[r2SCAN meta-GGA] Sr2RhAuIn4 (Amm2): plasma energy = 3.85 eV, root-mean-square Fermi velocity = 5.80 ×10⁵ m/s, bulk resistivity × electron mean free path = 20.7 ×10⁻¹⁶ Ω m², plasma frequency along the direction where it is lowest = 3.20 eV, plasma frequency along the direction where it is highest = 4.18 eV, product of resistivity and electron mean free path along the most favourable axis = 17.9 ×10⁻¹⁶ Ω m²
[r2SCAN meta-GGA] intermetallic PdPtBi (C2/m): plasma energy = 5.29 eV, root-mean-square Fermi velocity = 6.53 ×10⁵ m/s, bulk resistivity × electron mean free path = 12.1 ×10⁻¹⁶ Ω m², plasma frequency along the direction where it is lowest = 5.02 eV, plasma frequency along the direction where it is highest = 5.58 eV, product of resistivity and electron mean free path along the most favourable axis = 11.2 ×10⁻¹⁶ Ω m²
[r2SCAN meta-GGA] barium calcium platinum oxide (Ba2CaPtO6) (Fm-3m): plasma energy = 1.13 eV, root-mean-square Fermi velocity = 1.66 ×10⁵ m/s, bulk resistivity × electron mean free path = 72.6 ×10⁻¹⁶ Ω m², current spin polarization = -100 %
[r²SCAN+rVV10] Y6AuSb2 (P-62m): plasma energy = 2.18 eV, root-mean-square Fermi velocity = 2.84 ×10⁵ m/s, bulk resistivity × electron mean free path = 32.4 ×10⁻¹⁶ Ω m², plasma frequency along the direction where it is lowest = 1.36 eV, plasma frequency along the direction where it is highest = 3.25 eV, product of resistivity and electron mean free path along the most favourable axis = 15.1 ×10⁻¹⁶ Ω m²
[r2SCAN meta-GGA] intermetallic Mg2PdGa2 (C2/m): plasma energy = 5.97 eV, root-mean-square Fermi velocity = 9.11 ×10⁵ m/s, bulk resistivity × electron mean free path = 13.2 ×10⁻¹⁶ Ω m², plasma frequency along the direction where it is lowest = 4.82 eV, plasma frequency along the direction where it is highest = 6.74 eV, product of resistivity and electron mean free path along the most favourable axis = 10.5 ×10⁻¹⁶ Ω m²
[r2SCAN meta-GGA] yttrium scandium copper germanide (YSc2Cu4Ge4) (Immm): plasma energy = 3.11 eV, root-mean-square Fermi velocity = 5.72 ×10⁵ m/s, bulk resistivity × electron mean free path = 30.6 ×10⁻¹⁶ Ω m², plasma frequency along the direction where it is lowest = 2.45 eV, plasma frequency along the direction where it is highest = 3.66 eV, product of resistivity and electron mean free path along the most favourable axis = 24.3 ×10⁻¹⁶ Ω m²
[r2SCAN meta-GGA] intermetallic Ag6Au5Zn (Immm): plasma energy = 7.72 eV, root-mean-square Fermi velocity = 12.3 ×10⁵ m/s, bulk resistivity × electron mean free path = 10.5 ×10⁻¹⁶ Ω m², plasma frequency along the direction where it is lowest = 7.32 eV, plasma frequency along the direction where it is highest = 8.18 eV, product of resistivity and electron mean free path along the most favourable axis = 9.60 ×10⁻¹⁶ Ω m²
[r2SCAN meta-GGA] BaAg2Al2 (I4/mmm): plasma energy = 5.14 eV, root-mean-square Fermi velocity = 6.68 ×10⁵ m/s, bulk resistivity × electron mean free path = 13.4 ×10⁻¹⁶ Ω m², plasma frequency along the direction where it is lowest = 3.66 eV, plasma frequency along the direction where it is highest = 5.73 eV, product of resistivity and electron mean free path along the most favourable axis = 10.8 ×10⁻¹⁶ Ω m²